Computed values

1. gas-phase reaction Al(acac)3 → Al(acac)2 + acac, acac: acetylacetonato: a collision-limit estimate on r2SCAN-D4//PBE0-D3(BJ) (remark: not checked against measurements; the program warned about an electronic state) log10 of an upper bound on the high-pressure rate constant in s⁻¹ (200 °C) -22.7, log10 of an upper bound on the high-pressure rate constant in s⁻¹ (300 °C) -15.0, log10 of an upper bound on the high-pressure rate constant in s⁻¹ (400 °C) -9.6
2. CH3NCH2* on Mo(110): r2SCAN+rVV10//rev-vdW-DF2 (remark: the same calculation in rev-vdW-DF2 missed its lab check on binding energies) harmonic free energy of adsorption at 10 Pa (200 °C) -1.61 eV, harmonic free energy of adsorption at 10 Pa (300 °C) -1.34 eV, harmonic free energy of adsorption at 10 Pa (400 °C) -1.07 eV